Simulation summary

1. rutile TiO2, (101) film at -1% biaxial strain, space group P21/c, the ideal rutile cell's axes, single domain at 0 K and fixed strain: LDA (remark: the same calculation in r2SCAN+rVV10 missed its lab check; undoped rutile TiO2 comes out much too soft) relative permittivity normal to the film between −1 and +1 MV/cm 220, induced OOP polarization at a bias field of 1 MV/cm 19.42 μC/cm2, stored energy density at an out-of-plane field of 1 MV/cm 8.95 J/cm³
2. TiO2:N,F (rutile, 1 N_O + 1 F_O in 8 f.u.), minimum-energy arrangement among those tried, cell and ions relaxed to zero stress, Cm, a ≤ b along the undistorted rutile axes, single-domain state, fixed cell, 0 K: r²SCAN+rVV10 with PBEsol's Born charges and ε∞ (remark: this method missed its lab check; undoped rutile TiO2 comes out much too soft) large-signal permittivity along c over ±1 MV/cm 145, induced dipole moment per unit volume at 1 MV/cm along +c or −c, whichever is dielectrically stiffer 12.43 μC/cm2, energy-storage density W at E = 1 MV/cm (E ∥ c, stiffer polarity) 5.76 J/cm³, induced polarization at 1 MV/cm in the softer direction along the c axis 13.14 μC/cm2, dielectric energy storage density at 1 MV/cm along the more polarizable of the +c and −c directions 6.23 J/cm³
3. TiO2:Sc,Ta (rutile, 4 Sc_Ti + 4 Ta_Ti in 8 f.u.), lowest arrangement found, stress-free, space group P-421m, the ideal rutile cell's axes a ≤ b, single domain at 0 K and fixed strain: LDA (remark: the same calculation in r2SCAN+rVV10 missed its lab check; undoped rutile TiO2 comes out much too soft) dielectric constant along b between fields of ±1 MV/cm 35.1, P(1 MV/cm) − P(0) along b 3.02 μC/cm2, dielectric energy density at an applied field of 1 MV/cm in the b direction 1.50 J/cm³
4. RP-type layered perovskite Sr3Ti2O7, (001) film clamped to the lattice of SrVO3, space group Ccce, the ideal Ruddlesden-Popper cell's axes a ≤ b, single domain at 0 K and fixed strain: PBEsol (remark: the same calculation in r2SCAN+rVV10 missed its lab check) relative permittivity normal to the film between −1 and +1 MV/cm 35.8, induced OOP polarization at a bias field of 1 MV/cm 3.08 μC/cm2, stored energy density at an out-of-plane field of 1 MV/cm 1.54 J/cm³
5. perovskite SrTiO3 with 1 Ba for Sr in 4 formula units, (001) film at -1% biaxial strain, space group P4mm, pseudocubic axes a ≤ b, single domain at 0 K and fixed strain: r²SCAN+rVV10 with PBEsol's Born charges and ε∞ (remark: this method missed its lab check; for one orientation of the dopants; the cell is polar, so this may be a frozen ferroelectric's response; omits the quantum motion that keeps real SrTiO3 non-polar) relative permittivity normal to the film between −1 and +1 MV/cm 61.5, induced out-of-plane polarisation at a field of 1 MV/cm, in the stiffer sense 4.27 μC/cm2, out-of-plane energy storage density at 1 MV/cm (stiffer polarity) 2.03 J/cm³
6. Ga-doped anatase TiO2 with 1 Ga on the Ti sublattice and 1 H at interstitial sites per 16 f.u., lowest in energy of the arrangements tried, relaxed to σij = 0, P1 space group, ideal anatase frame with a ≤ b, one domain, fixed-strain response at 0 K: LDA (remark: the same calculation in r2SCAN+rVV10 missed its lab check) dielectric constant along b between fields of ±1 MV/cm 48.6, polarization change ΔP along b under a field of 1 MV/cm applied in the stiffer sense 4.20 μC/cm2, charged energy density for a b-axis field of 1 MV/cm with the dielectrically stiffer polarity 2.09 J/cm³, induced polarization along b at 1 MV/cm for the field polarity with the larger response 4.23 μC/cm2, energy storage density at 1 MV/cm along b, in the softer direction 2.11 J/cm³
7. SrTiO3 (perovskite), (001) film clamped to the lattice of SrMoO3, space group Ima2, pseudocubic axes a ≤ b, single domain at 0 K and fixed strain: LDA (remark: the same calculation in r2SCAN+rVV10 missed its lab check; the cell is polar, so this may be a frozen ferroelectric's response; omits the quantum motion that keeps real SrTiO3 non-polar) relative permittivity normal to the film between −1 and +1 MV/cm 98.2, induced OOP polarization at a bias field of 1 MV/cm 8.61 μC/cm2, stored energy density at an out-of-plane field of 1 MV/cm 4.14 J/cm³
8. anatase TiO2 with 1 Mg for Ti and 2 interstitial H in 16 formula units, lowest arrangement found, stress-free, space group P1, the ideal anatase cell's axes a ≤ b, single domain at 0 K and fixed strain: LDA (remark: the same calculation in r2SCAN+rVV10 missed its lab check) dielectric constant along b between fields of ±1 MV/cm 48.8, polarization change ΔP along b under a field of 1 MV/cm applied in the stiffer sense 4.22 μC/cm2, charged energy density for a b-axis field of 1 MV/cm with the dielectrically stiffer polarity 2.10 J/cm³, induced polarization along b at 1 MV/cm for the field polarity with the larger response 4.24 μC/cm2, energy storage density at 1 MV/cm along b, in the softer direction 2.12 J/cm³